DFT results

At the r²SCAN+rVV10 level, a Cl atom (bonded to 3 W of the surface) of reacted ClF3 (split into Cl (on W) and 3 × F (on W)) on clean (110) surface of tungsten (surface concentration Γ = 0.88 nm⁻²) (remark: other products may be lower) shows a shortest Cl–W bond length to the surface of 2.48 angstrom, a largest Cl(adsorbate)–W(surface) bond distance of 2.59 angstrom and a z − z(top heavy atom of the adsorbate-free surface) of 1.9 angstrom.